First-principles data

With DFT-PBE, we obtain for a (001)-oriented slab of CoIr (about 9 Å thick ({311} on the underlying cubic axes), with Pt for the outermost Ir) a net magnetic moment μ of 1.01 μ_B/atom.